| Formula | Space group | Theory | Volume per atom [A^3/atom] |
|---|---|---|---|
| Ge4 Pb1 Si3 | P3m1, No. 156 | PBEsol | 23.4 |